1. NbFeB4 (P6/mmm), neutral Nb vacancy, 24-atom cell: MS0 N(E) within ~0.4 eV of EF 0.382 states/eV per atom
2. orthorhombic CoGd₂BaO₅ (Immm): r2SCAN meta-GGA N(E) within ~0.4 eV of EF 0.071 states/eV per atom, near-EF spin polarization -61.06 %, largest local spin magnetic moment μ_spin 6.918 Bohr magnetons
3. monoclinic In₆P₂As₃Sb (P2/m), Sb_P[0], 24 atoms per supercell: r2SCAN meta-GGA N(E) within ~0.4 eV of EF 0.430 states/eV per atom
4. tetragonal Ga₄Au₃PdBa₂ (P4̄m2), Pd_Ga[0] (site 1 of 3), 30 atoms per supercell: r2SCAN meta-GGA N(E) within ~0.4 eV of EF 0.485 states/eV per atom
5. trigonal Ir₅Ru₇ (P3m1), Pd_Ru (site 3 of 7), doped with 3.57% palladium: r2SCAN meta-GGA N(E) within ~0.4 eV of EF 0.881 states/eV per atom
6. hexagonal Pd₃Sc₃Mg₂ (P6₃/mcm): r2SCAN meta-GGA N(E) within ~0.4 eV of EF 0.718 states/eV per atom
7. monoclinic In₄Se₃S₂ (C2/m): DFT (PBEsol) N(E) within ~0.4 eV of EF 0.239 states/eV per atom, VRH shear modulus G 25.00 GPa, isotropic Young's modulus in the Voigt–Reuss–Hill (VRH) scheme 63.70 GPa, νH 0.274
8. monoclinic Ag₈Au₃ (C2/m): HSE06 hybrid DFT N(E) within ~0.4 eV of EF 0.225 states/eV per atom
9. Ca4SnP (P4/mmm), neutral P vacancy, 24-atom cell: rev-vdW-DF2 N(E) within ~0.4 eV of EF 0.468 states/eV per atom
10. trigonal Co₇Fe₅ (P3m1): MS1 N(E) within ~0.4 eV of EF 0.892 states/eV per atom, near-EF spin polarization -38.96 %, largest local spin magnetic moment μ_spin 2.497 Bohr magnetons
11. Sc4AuGa3 (P4/mmm), neutral Au-on-Ga antisite (site 1 of 2), 32-atom cell: DFT (PBEsol) N(E) within ~0.4 eV of EF 0.692 states/eV per atom
12. CrPd5P (P4/mmm), As substituting for P, 1 in 4: r2SCAN meta-GGA N(E) within ~0.4 eV of EF 0.634 states/eV per atom, near-EF spin polarization 65.44 %, net μ_spin per cell 14.62 Bohr magnetons, largest local spin magnetic moment μ_spin 3.625 Bohr magnetons
13. Cu7BiO12 (Im-3), neutral O vacancy, 40-atom cell: DFT (PBEsol) N(E) within ~0.4 eV of EF 0.516 states/eV per atom
14. W3ReS2Se6 (Pm), Ta substituting for W (site 2 of 3), 1 in 6: rVV10 N(E) within ~0.4 eV of EF 0.305 states/eV per atom
15. trigonal V₅Ba₅O₁₄ (P3̄m1), P_V (site 2 of 3), site fraction 1/5: DFT (PBEsol) N(E) within ~0.4 eV of EF 0.244 states/eV per atom, near-EF spin polarization 53.30 %, net μ_spin per cell 2.998 Bohr magnetons, largest local spin magnetic moment μ_spin 1.044 Bohr magnetons
16. LaY5Ni4Au4 (P1): r2SCAN meta-GGA N(E) within ~0.4 eV of EF 0.653 states/eV per atom, formation energy referenced to the C2/m phases of La₃Ni₂Au₂ and Y₃Ni₂Au₂ 9.069 meV/atom
17. tetragonal Ta₃B₂ (P4/mbm), Sb_Ta (12-fold site), site fraction 1/18: r²SCAN+rVV10 N(E) within ~0.4 eV of EF 0.270 states/eV per atom
18. rhombohedral Bi₃S₄ (R3̄m), I_S (3-fold site), site fraction 1/16: v2-sregTM N(E) within ~0.4 eV of EF 0.363 states/eV per atom
19. monoclinic Al₇Ni₅Ca (C2), Si_Al (next to 6 Al and 4 Ni), site fraction 1/14: r2SCAN meta-GGA N(E) within ~0.4 eV of EF 0.430 states/eV per atom
20. trigonal Au₂Pt₃ (P3̄m1), Cu_Au, site fraction 1/14: DFT (PBEsol) N(E) within ~0.4 eV of EF 0.945 states/eV per atom
21. trigonal Ni₃Ru₅ (P3m1): r2SCAN meta-GGA N(E) within ~0.4 eV of EF 1.154 states/eV per atom
22. tetragonal AlGaNi₂Co₂Ti₂ (P4̄m2), Co_Ga[0], 32 atoms per supercell: r²SCAN+rVV10 N(E) within ~0.4 eV of EF 0.389 states/eV per atom, near-EF spin polarization 29.44 %, net μ_spin per cell 17.97 Bohr magnetons, largest local spin magnetic moment μ_spin 2.101 Bohr magnetons
23. monoclinic Ni₈Fe₄Y (C2/m), Oᵢ[0], 26 atoms per supercell: DFT (PBEsol) (remark: doubtful: it relaxed to a cell whose proportions differ from the given one's by over 8%) N(E) within ~0.4 eV of EF 1.052 states/eV per atom, near-EF spin polarization -40.16 %, net μ_spin per cell 26.7 Bohr magnetons, largest local spin magnetic moment μ_spin 2.389 Bohr magnetons
24. monoclinic Al₃Ca₂Se₆ (C2/m): SG4 N(E) within ~0.4 eV of EF 0.345 states/eV per atom